Within one-shot HSE06 on r2SCAN+rVV10 orbitals and geometries, an unsupported 8-cation-layer ZrO2 (112) slab cleaved from the tetragonal P42/nmc phase (indexed on a 3.6 × 3.6 × 5.2 Å cell, with 3 HCl taken up on each face per 37 Å² cell) (remark: not checked against measurements; the bare film is only metastable; it may have no barrier to the lower form; sensitive to the arrangement of H; only metastable) is found to have an ionization energy shift with respect to the bare film (referenced to the bulk band edge, average of both faces) of 1.69 eV.